First-principles data

When a near-interfacial (V_O + N) defect in the a-Al2O3/bixbyite In2O3(001) heterostructure (7.3 Å from interface 1, on the bixbyite In2O3 side) is calculated with TASK (remark: one site in one model; the same calculation in HSE06 missed its lab check), the ε(+2/0) − E_VBM of bixbyite In2O3 is 0.69 eV and the ε(0/-1) − E_VBM of bixbyite In2O3 is 1.34 eV.